{"formula": "amorphous Si3N4 with surface densities of 4.3 NH2 and 4.3 NH per nm²", "case": "reaction RuO4 → RuO4* (in which the surface's Si-N bond parts) at a full inhibitor layer of HCOOH (bound by HCOOH + NH2* → CHO2* + NH3; 4.3 per nm²), surface cell area 1.16 nm², p = 10 Pa", "xc": "transition-state theory on HSE06-D3(BJ)//r²SCAN+rVV10", "remark": "not checked against measurements; from a constrained structure, not a true saddle; its edge-sharing tetrahedra may be unusually reactive; one patch of a glass that a learned potential made; other bonds change too; the final products' energy is unknown; the slab has a lower form; with estimated vibrations", "log10 of the net rate per site in s⁻¹, ignoring competing reactions (150 °C)": -21.7, "log10 of the net rate per site in s⁻¹, ignoring competing reactions (250 °C)": -17.4, "log10 of the net rate per site in s⁻¹, ignoring competing reactions (350 °C)": -14.4}
{"formula": "bare Ru(0001)", "case": "reaction C4H9S* → C4H9* + S* at a full inhibitor layer of butanethiol (bound by BuSH → C4H9S* + ½ H2; 5.7 per nm²), 1.57 nm² cell", "xc": "transition-state theory on rev-vdW-DF2//r²SCAN+rVV10", "remark": "r2SCAN+rVV10 missed its lab check on layers' densities and losses; the loss may only thin the layer; the product can fall back, so it assumes a further step that takes 1 s; the products may lie far above their lowest places", "log10 of the net rate per site in s⁻¹, ignoring competing reactions (150 °C)": -3.0, "log10 of the net rate per site in s⁻¹, ignoring competing reactions (250 °C)": -2.4, "log10 of the net rate per site in s⁻¹, ignoring competing reactions (350 °C)": -2.0, "log10 of the net rate per site in s⁻¹, ignoring competing reactions (450 °C)": -1.8}